Computed values

With r²SCAN+U, we obtain for the Ni2SiO4(110) surface (Pnma, #62) (outermost layer half a layer of Ni, subsurface 2 O, SiO, O, Ni, half a layer of Ni and Ni, from the bulk band edges) an ionization potential of 4.61 eV. With r²SCAN with HSE06 band edges, we obtain for the Vac_O defect in CsCdP3O9 (Pnma, #62) (Wyckoff position 4c at (0.36, 0.25, 0.57), growth conditions giving the defect its lowest formation energy) (remark: further charges may be stable) a formation energy with Fermi level in mid gap of 1.07 eV. Calculations on a random mixed crystal of Cu2Hg0.75Mn0.25SiS4 (Pmn21, #31) with r2SCAN yield a mixing energy of 1.2 meV/atom, an interaction parameter of 0.052 eV per shared site, a net spin moment of 0.00 μB/atom, a density of 4.89 g/cm³ and a volume above Vegard's law of 0.0 %. Calculations on Sc vacancy in KScO2 (R-3m) with r²SCAN with HSE06 band edges yield a zero phonon line (electron capture at charge -2) of 3.25 eV, a relaxation energy (electron capture at charge -2) of 1.12 eV, a mean phonon energy (electron capture at charge -2) of 52 meV, a lower bound on the Huang Rhys factor (electron capture at charge -2) of 21.4, a classical barrier to nonradiative capture (electron capture at charge -2) of 1.01 eV and an emission peak if radiative (electron capture at charge -2) of 2.13 eV. With r2SCAN, we obtain for the (10-11) surface of Be3N2 (P63/mmc) (ending in half a plane of N over 2 Be, from the bulk band edges) an electron affinity of 1.13 eV. Calculations on Cl on O's site next to F on O's site in alpha-Al2O3 (R-3c) with r2SCAN (remark: a lower state of Cl_O–F_O(+3) may be missing) yield a transition level above valence band (+3/+2) of -0.22 eV. Calculations on a (10-11) slab of cesium nickel iodide CsNiI3 (P63/mmc, #194) (outermost layer half a layer of I, subsurface CsI, from the bulk band edges) with HSE06 yield an electron affinity of 3.79 eV. Calculations on the Cl_O defect in Y(SeO3)F (P21/m, #11) (2e site (0.08, 0.25, 0.48)) with r²SCAN with HSE06 band edges yield a transition level above valence band (+1/0) of 2.25 eV, a transition level below conduction band (+1/0) of 3.25 eV, a transition level above valence band (0/-1) of 3.17 eV and a transition level below conduction band (0/-1) of 2.32 eV.